First-principles data

Compound; Case; Method; Remark; Quadrupole coupling C_Q of ¹⁷O [MHz]
amorphous InGaZnO4; "O atom (bonded to 1 In and 2 Ga; 2.61 Å from the defect) at interstitial H (charge -1; as a hydroxyl; nearest metals Ga at 2.3 Å, In at 2.4 Å, Ga at 2.4 Å, Ga at 2.6 Å and In at 3.0 Å)"; HSE06 on r²SCAN geometries; "such values missed their lab check; a learned potential made the glass; metals trap two of the electrons, and in HSE06 such forms are almost never as stable as charge +1; includes a lasting rearrangement of the glass"; 4.90